DFT results

With r2SCAN, we obtain for the (001) surface of GaZr2SbSe2 [P-4m2] a work function of 4.68 eV.